Calculated properties

crystal; space group; system; method; remark; result
the aqueous oxidation of the Si-Ge bond of SiH2(GeH3)-GeH3 (a cluster model of SiGe) by H2O2; -; 1 further explicit water, etchant at 1 mol/L, one-step oxidation; DLPNO-CCSD(T)/CBS//B3LYP-D4 plus ωB97M-V/SMD solvation; this method missed its lab check; "reactant-complex free energy at 25 °C, referenced to the free reactants 29.2 kJ mol⁻¹; ΔG(separated reactants → TS, 25 °C) for concerted formation of Si–O and Ge–O and cleavage of Si–Ge and O–O 151.1 kJ mol⁻¹; product-complex free energy at 25 °C, referenced to the free reactants -404.2 kJ mol⁻¹"
bare AlN(10-10); -; "surface N atom (bonded to 2 Al, and to C of the adsorbate; 0.1 Å above the adsorbate-free surface's top heavy atom; one of 2 alike) beside reacted hexafluorobutadiene (split into 3 × F (on Al) and C4F3 (on Al and N)), coverage 1.08 per nm²"; PBEsol ΔSCF on r2SCAN+rVV10 geometries; "its lab check passed, but had no case like this; other products may be lower"; "binding energy E_b of the nitrogen 1s level with respect to the vacuum level of the surface without adsorbates (calibrated to one measured line) 403.26 eV; ΔE_B(N 1s) relative to the substrate line 1.91 eV"
*Ta(NH)I4 + *H → *Ta(NH)I3 + *HI step over N-terminated ε-phase TaN(10-11); -; -; rev-vdW-DF2; "this method puts whole depositions too far uphill; a pose with a barely broken bond is lower"; reaction energy with each species adsorbed separately 2.19 eV
GaAs(100)-(2×2), ending in As-S pairs; -; recoil ejection of AsS from the surface, kick along the outward normal to the group AsS as a whole with ligands that it shared with its neighbours, which has 2 As-Ga and 2 S-Ga bonds to the surface and whose As is outermost, 1.28 nm² cell at 0 K; DFT-r2SCAN; not checked against measurements; neutral AsS removal energy at frozen geometry 7.09 eV
Al5Y3O12 garnet; -; As_O; DFT-HSE06; -; "distance between As and its nearest neighbor O in the +7 charge state 1.72 Å; distance of the As atom from the lattice site, charge +7 2.03 Å"
Cu replacing one Si atom near the interface of the SiO2/Si(001) stack after H addition; -; Si side of interface 1, d = 3.6 Å; HISS; "one site in one model; not checked against measurements"; passivation energy E_pass vs. molecular H2 (E_F = E_v + E_g/2 of Si, exothermic if negative) -0.52 eV
amorphous InGaO_x (In/Ga = 2/1); -; "O atom (of a hydroxyl; neighbours In at 2.20 Å (which has 6 O), In at 2.20 Å (7 O), In at 2.48 Å (6 O); H at 0.989 Å; 0.99 Å from the defect) at interstitial H (charge +1; as a hydroxyl; nearest metals In at 2.5 Å, In at 2.6 Å, Ga at 2.6 Å, In at 3.0 Å and In at 3.3 Å), 1 eV broadening, energies calibrated against the measured ZnO peak"; r2SCAN with a full core hole; "such values missed their lab check; a learned potential made the glass"; "oxygen K-edge photoabsorption onset (defined by σ reaching 0.25 Mb) 533.36 eV; normalized first moment of the O K-edge XAS spectrum over 528–548 eV 539.24 eV; E_peak (O K-edge XAS, peak 1 of 3) 534.9 eV; energy of the 2nd of 3 peaks in the O K-edge XANES 536.7 eV; energy position of peak 3 of 3 in the O K-edge absorption spectrum 538.4 eV"
quartz (SiO2); P3221; Ga_Si-Cu_i complex, charge -1, spin 1/2, about C1 symmetry, nucleus: O with 1 Si at 1.60 Å, 1 Ga at 1.85 Å and 1 Cu at 1.96 Å, 1.96 Å from the atom with the most spin; DFT-HSE06; this charge is never the stable one; "principal component of A(¹⁷O) with the smallest absolute value -38.2 MHz; intermediate-magnitude principal value of the ¹⁷O hyperfine tensor -38.6 MHz; ¹⁷O principal hyperfine coupling constant (largest in magnitude) -49.7 MHz; core correction A_1c to the ¹⁷O Fermi-contact hyperfine coupling 1.95 MHz"
α-Al2O3; R-3c; Ge on Al's site next to Zr on Al's site, charge -1, spin 1/2, about C3 symmetry, nucleus: Zr with 6 O at 2.01 to 2.18 Å, part of the defect, 2.68 Å from the atom with the most spin; r2SCAN on HSE06 geometries; "the isotropic part is numerically unsure by about 3 MHz; the isotropic part lacks core polarization; in a test radical the isotropic part was over 25% off the all-electron value"; a_iso(⁹¹Zr) -32.1 MHz
polar orthorhombic HfO2; Pca21; Si_Hf-Y_Hf complex, charge 0, spin 1/2, about C1 symmetry, nucleus: O with 1 Si at 1.71 Å and 3 Hf at 2.28 to 2.72 Å, 2.53 Å from the atom with the most spin; r2SCAN on HSE06 geometries; "a lower, rearranged state exists; the electron may be partly the host's own"; "¹⁷O nuclear quadrupole coupling e²Qq/h -4.30 MHz; ∫(ρ↑ − ρ↓) dV over the atom's Voronoi cell 0.032 electrons"
MgO; Fm-3m; Cu_Mg, charge state q = 0, spin S = 1/2, defect density 1×10²⁰ cm⁻³; HSE06 (partly with r2SCAN force constants) + T-matrix and Boltzmann transport; "the same calculation in r2SCAN missed its lab check; leaves out scattering by the defect's spin or reorientation; from a small supercell, whose images affect the defect strongly"; "lattice contribution to the thermal conductivity at 200 K 58.7 W m-1 K-1; lattice contribution to the thermal conductivity at 400 K 32.2 W m-1 K-1; lattice contribution to the thermal conductivity at 600 K 21.2 W m-1 K-1"
MoH2(EtCp)2 adsorbed on Mo(110) precovered with 9.1 CO per nm²; -; cell cross-section 1.75 nm^2; RPBE//rev-vdW-DF2; "the same calculation in rev-vdW-DF2 missed its lab check on clean surfaces; an adsorbate's ring lies on the surface, and has nearly left its metal; an adsorbed state may be short-lived"; adsorption energy E_ads (negative = bound) 1.32 eV
gas-phase protolysis TiH2CpCl + H2 → TiH3Cp + HCl; -; -; collision-limit rate theory on r2SCAN-D4//ωB97X-D3(BJ); "the same calculation in ωB97M-V missed its lab check on rates; no saddle was found, and the real rate may be far lower"; "log10 of an upper limit on the rate constant (cm³ molecule⁻¹ s⁻¹) at 100 °C in the high-pressure limit -38.1; log10 of an upper limit on the rate constant (cm³ molecule⁻¹ s⁻¹) at 200 °C in the high-pressure limit -31.6; log10 of an upper limit on the rate constant (cm³ molecule⁻¹ s⁻¹) at 300 °C in the high-pressure limit -27.4; log10 of an upper limit on the rate constant (cm³ molecule⁻¹ s⁻¹) at 400 °C in the high-pressure limit -24.5"
monoclinic Ga2O3; -; F_O-Fe_Ga complex, charge 0, spin 2, on the O site with 3 Ga at a mean 1.91 Å and the Ga site with 6 O at a mean 2.00 Å, about C1 symmetry, nucleus: F with 2 Ga at 1.90 to 2.13 Å and 1 Fe at 2.26 Å, part of the defect, 2.26 Å from the atom with the most spin; PBEsol on HSE06 geometries; in a test radical the isotropic part was over 25% off the all-electron value; "isotropic part of the fluorine-19 hyperfine coupling 67.8 MHz; axial component b of the fluorine-19 hyperfine interaction (A∥ = a_iso + 2b) 14.3 MHz"
gas-phase reaction Si(NMe2)3(OAc) → Si(NMe2)3 + OAc; -; -; CCSD(T)//PBE0-D3(BJ); "not checked against measurements; the program warned about an electronic state"; bond strength as the dissociation enthalpy at T = 298 K 526.9 kJ mol⁻¹
the reaction SiH2Cl2* → SiHCl2* + H* on Ru/Si-terminated CsCl-type RuSi(110) precovered with 2.1 tmm per nm²; -; 0.97 nm² cell, tmm: trimethylenemethane; optB88-vdW//rev-vdW-DF2; "the same calculation in rev-vdW-DF2 missed its lab check on clean surfaces' barriers; the surface itself rearranges; the layer rearranges into a higher form than its reference, and a lower one may exist; an adsorbed state may be short-lived; it may split as it lands"; E_a from the adsorbed reactant 0.24 eV
amorphous GaZnO_x (Ga/Zn = 5/1); -; O atom (bonded to 3 Ga and 1 Zn at 1.88 to 2.39 Å), melt-quench model no. 5, without defects; r2SCAN with semicore states; "such values missed their lab check; a learned potential made the glass"; NQCC C_Q for ¹⁷O 3.04 MHz
baddeleyite (ZrO2); -; Cl_O-v_O complex, charge +2, spin 1/2, on the O site with 3 Zr at a mean 2.09 Å and the O site with 3 Zr at a mean 2.09 Å, about C1 symmetry, nucleus: Zr with 6 O at 2.03 to 2.29 Å and 1 Cl at 2.55 Å, 6.07 Å from the atom with the most spin; DD-PBE0 on HSE06 geometries; "hardly checked against measurements for such a metal; the orbital term is left out, and may be large; the isotropic part lacks core polarization"; b(⁹¹Zr) (axial hf coupling, A∥ = a + 2b) -1.61 MHz
gaseous RuF(CO)4; -; name: tetracarbonylfluororuthenium; G0W0@ωB97X-D3(BJ)//ωB97X-D3(BJ); not checked against measurements; "IE of occupied level 7, numbered from the top with degenerate levels merged 12.2 eV; IE of occupied level 8, numbered from the top with degenerate levels merged 12.6 eV; IE of occupied level 9, numbered from the top with degenerate levels merged 12.8 eV; IE of occupied level 10, numbered from the top with degenerate levels merged 15.2 eV; IE of occupied level 11, numbered from the top with degenerate levels merged 16.3 eV; IE of occupied level 12, numbered from the top with degenerate levels merged 16.5 eV"
ordered Mg0.25Zn0.75Se; P-43m; Nb_Zn, alloy with ordered site occupancies; r2SCAN with HSE06 band edges; a charge may not be stable; highest stable charge q 3 e
amorphous oxide with a metal composition of In:Ga:Zn = 1:3:2; -; "Ga atom (bonded to 4 O; 3.52 Å from the defect) at an O vacancy with one H 3.6 Å away (charge -1; as H on metal; the missing O was bonded to 1 Ga and 3 Zn; the metals nearest to the vacant site are Zn at 1.2 Å, Ga at 1.6 Å, Zn at 2.4 Å, Ga at 3.0 Å and Ga at 3.5 Å)"; DFT-r2SCAN; "such values missed their lab check; a learned potential made the glass; metals trap two of the electrons, and in HSE06 such forms are almost never as stable as charge +1"; "quadrupole interaction constant C_Q of the ⁷¹Ga nucleus 20.4 MHz; asymmetry parameter η of the electric field gradient tensor 0.55"
InGaZnO4 (space group R3m) doped with 1.4×10²¹ cm⁻³ Sb on 11.1% of the Zn sites; -; crystal with separate Ga and Zn layers, neutral dopants in a periodic supercell, undoped r2SCAN lattice parameters, C_s site symmetry, without SOC; DFT-r2SCAN; "the same calculation in HSE06 missed its lab check; another form is close in energy, and other methods may prefer it"; "free-carrier optical mass for light polarised along c (rigid-band host, equal electron concentration) 0.519 m0; basal-plane (⊥ c) electron conductivity mass of the pristine host under equivalent rigid-band n-type doping 0.444 m0"
ZB InP; -; Mn_In, charge -1, spin 5/2, about Td symmetry, nucleus: P with 4 In at 2.55 to 2.57 Å, 4.89 Å from the atom with the most spin, mean of 12 alike; DFT-HSE06; the isotropic part lacks core polarization; "³¹P Fermi contact hyperfine constant 0.53 MHz; ³¹P anisotropic hyperfine coupling constant b (A∥ = a + 2b) 0.25 MHz"
gaseous BMe3(AsH3); -; name: (arsine)trimethylboron; binary-encounter-Bethe (BEB) theory on G0W0 levels//ωB97X-D3(BJ); not checked against measurements; electron kinetic energy at the ionisation cross-section peak (E_peak) 66 eV